formula; space group; system; theory; remark; top optical phonon [cm-1]
Pb3SnO; Pm-3m; -; MACE-MPA-0 (machine-learned potential); without LO-TO splitting; 85
B4AlP3As2; R3m, rhombohedral; -; PET-MAD-S 1.6 (machine-learned potential); without LO-TO splitting; 746
Sn4GePb3; Pmm2; -; DFT (r2SCAN); without LO-TO splitting; 195
ordered Ga0.5Al0.5As0.5P0.25Sb0.25; P2, monoclinic; -; DFT (LDA); without LO-TO splitting; 396
Cd4SSe2Te; R3m; -; PET-OMat-S (machine-learned potential); without LO-TO splitting; 253
Ag2HgSiS2Se2; C2, monoclinic; -; vdW-DF2; without LO-TO splitting; 444
CaPd7; Fm-3m, cubic; -; SevenNet-l3i5 (machine-learned potential); without LO-TO splitting; 240
ferroelectric LiTaO3; -; +1.6% biaxial strain in the (10-10) plane, other dimensions held; DFT-PBEsol; without LO-TO splitting; 889